## reaction Ru(chd)(CO)3* → Ru(chd)(CO)2* + CO* on Ru(0001) precovered with 5.0 O per nm², 1.59 nm² cell, chd: 1,3-cyclohexadiene
RPBE//rev-vdW-DF2 results
energy barrier for the surface reaction from the adsorbed initial state: 0.06 eV
transition-state energy referenced to the vapor-phase reactant: -0.22 eV
ΔΔE_TS (covered − clean, each vs. gas phase): 0.84 eV

## Al(NMe2)3 adsorbed on bare Cu(111), associative (non-dissociative) adsorption at 0.67 nm⁻²
rev-vdW-DF2 results
remark: the same calculation in r2SCAN+rVV10 missed its lab check; counts from the monomer, though the vapour can be largely dimers
adsorption energy E<sub>ads</sub> (negative = exothermic): -1.61 eV

## Si dangling bond backed by two C and one N near the nitrided SiO<sub>2</sub>/4H-SiC(11-20) interface, 0.6 Å into the 4H-SiC from interface 1, total charge 0, reaction: Si• + H2O → Si-OH + H
r2SCAN + transition-state theory with a kT/h prefactor results
remark: one path at one site in one model; an end point may not be fully relaxed; more than one step, with one saddle converged; not checked against measurements
log10 of the zero-point-energy-corrected forward reaction frequency in Hz (s⁻¹) at 125 °C: 4.6
log10 of the zero-point-energy-corrected forward reaction frequency in Hz (s⁻¹) at 400 °C: 8.2

## unsupported (11-20) nanosheet of 10 cation layers taken from the wurtzite polymorph of ZnO (P6_3mc), 3 HF(ads) per side per cell, cell area 29 Å²
LDA on r2SCAN+rVV10 geometries results
remark: not checked against measurements
γ<sub>surf</sub> (mean of both faces, relative to the crystal and free HF at 0 K): -1.4 J m⁻²
E<sub>rel</sub> (refs. bulk P63mc WZ and free HF, 0 K): -261.6 meV per cation
integral adsorption energy per HF, starting from the uncovered film (negative for exothermic uptake): -1.610 eV

## AlN (aluminum nitride), oxygen–hydrogen complex (O<sub>N</sub>–H<sub>i</sub>), charge +1, spin 1/2, about Cs symmetry, nucleus: N with 4 Al at 1.87 to 1.90 Å, 2.33 Å from the atom with the most spin, mean of 2 alike
HSE results
remark: this charge is never the stable one
¹⁴N Fermi contact hyperfine constant: 8.57 MHz
¹⁴N anisotropic hyperfine constant b (A∥ = a + 2b): 3.43 MHz
C<sub>Q</sub>(¹⁴N): 0.21 MHz
asymmetry parameter η: 0.17
spin density integrated over the atom's Voronoi cell: 0.061 electrons
integrated s spin density inside the atomic PAW sphere: 0.004 electrons

## amorphous InGaZnO4 of low density (5.24 g/cm³), O atom (bonded to 2 Ga and 1 Zn at 1.87 to 1.99 Å), defect-free, quenched sample 2
r²SCAN results
remark: such values missed their lab check; a learned potential made the glass; the sign means little, as η is near 1
NQCC C_Q for ¹⁷O: 4.02 MHz
electric field gradient asymmetry parameter: 0.98

## amorphous ternary oxide containing gallium and zinc in a mole ratio of 1 to 5, O atom (bonded to 4 Zn; 2.64 Å from the defect) at an O vacancy (charge +2; the missing O was bonded to 4 Zn; nearest metals Zn at 2.1 Å, Zn at 2.3 Å, Zn at 2.3 Å, Zn at 2.4 Å and Zn at 2.9 Å)
r²SCAN results
remark: not checked against measurements; a learned potential made the glass; without the cell's charged background, about 0.2 eV higher per unit of positive charge; with the core hole its sign may differ
initial-state O 1s core-level shift (CLS) from the mean O binding energy in the defect-free film: 0.26 eV
initial-state O 1s core-level binding energy shift relative to the same atom in the defect-free structure: 0.46 eV

## β-Si3N4(0001) with 6.0 NH2 and 6.0 NH per nm², band of the bend of CH bonded to two C and Hf (mixed with the C-C stretch of CH bonded to two C and Hf; the 3rd highest in wavenumber of 5 such; 2 modes per cell) at the reacting site after the step N-H* + HfCp(NMe2)3 → N-Hf(C5H5)(NMe2)2* + HNMe2, 1.5 nm² cell
rev-vdW-DF2 results
remark: not checked against measurements; the product may have lower forms
IR intensity per cell from the dynamic dipole normal to the surface: 10 km/mol

## non-crystalline Ta<sub>2</sub>O<sub>5</sub>, reaction Ta-O + H2O → Ta-OH + H-O of one molecule with one Ta-O bond, one typical bond, r = 2.05 Å, θ(Ta–O–Ta) = 108°/124° to it, nearest neighbors of attacked Ta: 6 O, of leaving O: 3 Ta
r2SCAN+rVV10 results
remark: this method missed its lab check on reaction energies; a learned potential made the glass; other bonds change too; the search is unsure in glasses with a metal; the attacked bond doesn't fully break
ΔG<sub>r</sub> (T = 25 °C, p<sub>i</sub> = 1 bar for every gas): 0.48 eV
ΔG<sub>r</sub> (T = 400 °C, p<sub>i</sub> = 1 bar for every gas): 1.16 eV
ΔG<sub>r</sub> (T = 900 °C, p<sub>i</sub> = 1 bar for every gas): 2.05 eV

## SiCl<sub>4</sub> on clean NiAl(110), associative (non-dissociative) adsorption at 1.08 nm⁻²
vdW-DF2 results
remark: the same calculation in r2SCAN+rVV10 missed its lab check; at best metastable, as a reacted form is lower in r2SCAN+rVV10
adsorption energy E<sub>ads</sub> (negative = exothermic): -0.34 eV

## an O vacancy in a stack of amorphous Al2O3 between TiN(001) electrodes, 3.5 Å from the electrode's outer plane at interface 2, in the amorphous Al2O3, at a site bonded to 3 Al, 8.6×10¹³ per cm²
r²SCAN results
remark: one site in one model
minimum Al-Al distance across the vacant site: 2.59 Å

## gas-phase reaction AlCl2(OiPr) → AlHCl2 + Me2CO
ωB97M-V//PBE0-D3(BJ) results
remark: not checked against measurements
enthalpy of reaction at 298 K: 175.8 kJ mol⁻¹
ΔG<sub>r</sub> at 298 K and 1 bar: 123 kJ mol⁻¹
ΔG<sub>r</sub> at 500 K and 1 bar: 85 kJ mol⁻¹
ΔG<sub>r</sub> at 700 K and 1 bar: 48 kJ mol⁻¹